Calculated properties

Task: estimate the PET-OMat-S (machine-learned potential) result for V2PdAu (space group P4/mmm).
Answer: bulk modulus 172 GPa

Q: What does SevenNet-0 (machine-learned potential) give for La6Co2Pd (space group P-31m) (remark: doubtful: it relaxed to a cell whose proportions differ from the given one's by over 8%; without LO-TO splitting)?
A: The highest Γ-point phonon frequency is 111 cm-1.

Task: estimate the PBEsol result for TiNi2Si6 (space group P-3m1).
Answer: cell volume per atom 14.0 Å³ per atom

Q: What does r2SCAN give for SnMgS2 (space group I-42d)?
A: The ΔH_f is -0.84 eV/atom.